Crystal, Space group, Method, Bulk modulus [GPa]
MgCdVO₄, Cm, HSE12, 135
Au₃Ge, Pm3̄m, GGA-PBEsol, 136
AgCuCdGeSe₄, I4̄, PET-OMat-S (machine-learned potential), 51
La₂MgO₂, I4/mmm, HSE06 hybrid DFT, 41
Ba₄CdTe₅, I4/mmm, PET-OMat-S (machine-learned potential), 28
Sr₂Ca₂Mg₂AsP₃, Cm, PET-OMat-S+D3(BJ) (machine-learned potential), 48
ScNiPdIn, F-43m, HSE06 hybrid DFT, 127
HfTiW, Imma, GGA-PBEsol, 166